Simulation summary

We ran DFT-PBEsol on the LuNaSe2 (11-20) surface (R-3m) (10.0 Å thick) and found that its γ_surf is 0.81 J m⁻². When the mercury sulfide (100) surface (P42/mnm) (14.3 Å thick) is calculated with PET-OMAD-S (machine-learned potential), the γ_surf is 0.13 J m⁻². When the AgLaOSe (101) surface (P4/nmm) (11.2 Å thick) is calculated with DFT (r2SCAN), the γ_surf is 0.80 J m⁻². When the PdPt2Ti2 (100) surface (P4/mbm) (14.6 Å thick) is calculated with DFT-PBEsol, the γ_surf is 2.04 J m⁻². We ran r2SCAN+D3(BJ)-ATM on the KLuO2 (11-20) surface (R-3m) (10.1 Å thick) and found that its γ_surf is 1.42 J m⁻². We ran PET-MAD-S 1.6 (machine-learned potential) on the P4W (001) surface (C2/c) (10.9 Å thick) and found that its γ_surf is 1.16 J m⁻². We ran PET-OMat-S (machine-learned potential) on the Cu3Pt3Ti2 (10-10) surface (R32) (8.1 Å thick) and found that its γ_surf is 1.75 J m⁻². We ran MACE-MPA-0 (machine-learned potential) on the (010) surface of SnZnGe2O6 (C2/c) (10.2 Å film) and found that its γ_surf is 0.57 J m⁻². We ran hybrid DFT (HSE06) on the tricopper silicide (111) surface (Pm-3m) (4.2 Å thick) (remark: doubtful: it includes the strain energy of another functional's geometry) and found that its γ_surf is 1.02 J m⁻². We ran MACE-MPA-0 (machine-learned potential) on the Ge2NbSc2Ta (001) surface (P-4m2) (14.7 Å thick) and found that its γ_surf is 1.08 J m⁻². We ran DFT (r2SCAN) on the hafnium oxide (101) surface (P42/nmc) (8.8 Å thick) and found that its γ_surf is 1.33 J m⁻². When the Ge2LaNi2Zr (11-20) surface (P-3m1) (4.2 Å thick) is calculated with r2SCAN+rVV10, the γ_surf is 1.78 J m⁻². We ran hybrid DFT (HSE06) on the CGaTi6 (11-20) surface (R-3) (3.9 Å thick) (remark: doubtful: it includes the strain energy of another functional's geometry) and found that its γ_surf is 2.15 J m⁻². When the Nb6Ti2Zr (110) surface (C2/m) (8.3 Å thick) is calculated with hybrid DFT (HSE06) (remark: doubtful: it includes the strain energy of another functional's geometry), the γ_surf is 2.25 J m⁻². When the Cu5Mg (100) surface (C2/m) (7.8 Å thick) is calculated with DFT-PBEsol, the γ_surf is 1.84 J m⁻². When the HfPdSb (010) surface (Pnma) (8.7 Å thick) is calculated with DFT (r2SCAN), the γ_surf is 1.20 J m⁻². When the L12 GeNi3 (311) surface (6.4 Å thick) is calculated with WC (remark: doubtful: it includes the strain energy of another functional's geometry), the γ_surf is 2.59 J m⁻². When the ordered PbS0.2Te0.8 (11-20) surface (R-3m) (9.0 Å thick) is calculated with DFT-PBEsol, the γ_surf is 0.32 J m⁻². We ran mBEEF on the Ag4AuBa5 (110) surface (P4/mmm) (11.3 Å thick) (remark: doubtful: it includes the strain energy of another functional's geometry) and found that its γ_surf is 0.40 J m⁻². We ran DFT (r2SCAN) on the CuF6NiSr (100) surface (C2) (5.4 Å thick) and found that its γ_surf is 0.46 J m⁻². We ran r2SCAN+D4 on the CaMg5P4 (11-20) surface (P-3m1) (8.4 Å thick) (remark: doubtful: it includes the strain energy of another functional's geometry) and found that its γ_surf is 1.07 J m⁻². When the (11-20) surface of BaPt3 (R-3m) (6.8 Å film) is calculated with PET-OMat-S (machine-learned potential), the γ_surf is 1.16 J m⁻². When the CrHf2In (110) surface (P4/mmm) (11.5 Å thick) is calculated with hybrid DFT (HSE06) (remark: doubtful: it includes the strain energy of another functional's geometry), the γ_surf is 1.38 J m⁻². When the Ir4Mo5Rh (110) surface (P4/mmm) (5.8 Å thick) is calculated with PET-OMAD-S (machine-learned potential), the γ_surf is 3.33 J m⁻². We ran HSE03 on the GeNbNi (100) surface (Pnma) (12.5 Å thick) (remark: doubtful: it includes the strain energy of another functional's geometry) and found that its γ_surf is 2.82 J m⁻². We ran DFT-PBEsol on the c-boron phosphide (110) surface (14.4 Å thick) and found that its γ_surf is 2.21 J m⁻². When the AgAu5 (010) surface (Cmmm) (12.4 Å thick) is calculated with PET-MAD-S 1.6 (machine-learned potential), the γ_surf is 1.02 J m⁻². When the (100) surface of YRh2GaSi (P4/nmm) (8.1 Å film) is calculated with DFT (LDA) (remark: doubtful: it includes the strain energy of another functional's geometry), the γ_surf is 1.80 J m⁻². When the Fe4Ni5 (010) surface (Immm) (4.4 Å thick) is calculated with MACE-MPA-0 (machine-learned potential) (remark: doubtful: a label or description may not fit the structure that was computed), the γ_surf is 2.49 J m⁻². We ran DFT (r2SCAN) on the Fe2NiPt (100) surface (I-4m2) (3.7 Å thick) (remark: doubtful: it includes the strain energy of another functional's geometry) and found that its γ_surf is 2.23 J m⁻². When the Ba2Bi2Mg (110) surface (Cmc21) (4.8 Å thick) is calculated with r2SCAN+SOC (remark: doubtful: it includes the strain energy of another functional's geometry), the γ_surf is 0.52 J m⁻². When the Ir2LaSbSn (100) surface (P4/nmm) (8.8 Å thick) is calculated with DFT-PBEsol, the γ_surf is 1.11 J m⁻².